Simulation summary

PW91 predicts that SrCaHfSnO6 [F-43m] has a computed min. direct gap of 3.864 eV.

PBE+D3 gives rhombohedral In3AlP2As2 [R3m, no. 160] (remark: doubtful: it includes the strain energy of another functional's geometry) a formation energy per atom of -0.30 eV per atom.

SevenNet-l3i5 (machine-learned potential) predicts that hexagonal Zr2Al3C4 (zirconium aluminum carbide) [P63/mmc, no. 194] (+2% biaxial strain in the (11-20) plane) has an E_strain of 10.74 meV/atom and a half-trace of the in-plane stress tensor (compression negative) of 6.912 GPa.

LAK predicts that cubic Sr2FeBiO6 (strontium iron bismuth oxide) [Fm-3m, no. 225] (remark: not the ground state; doubtful) has a mean atomic volume of 13.7 Å3/atom.

MACE-MPA-0 (machine-learned potential) gives rhombohedral Hf3Zr2CN4 [R3m, no. 160] (+2% biaxial strain in the (10-10) plane, other dimensions held) an E_strain of 17.20 meV/atom and a half-trace of the in-plane stress tensor (compression negative) of 10.84 GPa.

PET-MAD-S 1.6 (machine-learned potential) predicts that Na2SnBr3I3 [Fmm2] (remark: without LO-TO splitting) has a highest optical phonon frequency at Γ of 208 cm⁻¹.

PBE predicts that orthorhombic Ga2AlP2Sb [Imm2, no. 44] has a CBM effective mass of 0.10 m₀.

PET-OMAD-S (machine-learned potential) predicts that TaSiC2 [P3m1] has an arithmetic mean of the Voigt and Reuss shear moduli of 88.35 GPa, a Young's modulus (Voigt–Reuss–Hill average) of 232.4 GPa, a stiffness matrix element C11 of 361.6 GPa, a stiffness matrix element C12 of 119.8 GPa, a stiffness matrix element C13 of 127.0 GPa and a stiffness matrix element C33 of 421.8 GPa.

PBEsol gives cubic hafnium disulphide [Pa-3, no. 205] a mean atomic volume of 20.1 Å3/atom.

PET-OMat-S (machine-learned potential) predicts that hexagonal HfRhGe (hafnium rhodium germanide) [P-62m, no. 189] has a mean atomic volume of 16.6 Å3/atom.

PBE gives orthorhombic Fe-Ir-Ni compound FeIrNi2 [Pmm2, no. 25] (+1% uniaxial strain along [010]) a mean atomic volume of 12.2 Å3/atom.

PET-MAD-S 1.6 (machine-learned potential) gives rhombohedral La2Au4GaSb (lanthanum gold gallium antimonide) [R-3m, no. 166] (+1.2% biaxial strain in the (10-10) plane) a mean atomic volume of 23.1 Å3/atom.

r2SCAN gives RuSi2 [Fm-3m] a mean atomic volume of 15.0 Å3/atom.

SCAN gives rhombohedral Y3Sc4N7 (yttrium scandium nitride) [R-3m, no. 166] (R-3m order with 43% unlike pairs) (remark: doubtful: it includes the strain energy of another functional's geometry) a relative energy vs. R3m ordering of -1.473 meV/atom.

PET-MAD-S 1.6 (machine-learned potential) predicts that KInSn [F-43m] (remark: without LO-TO splitting) has a highest optical phonon frequency at Γ of 165 cm⁻¹.

PBE+D3 predicts that tetragonal magnesium dichloride [P42/mnm, no. 136] (-1% biaxial strain in the (001) plane) has a CBM effective mass of 0.35 m₀.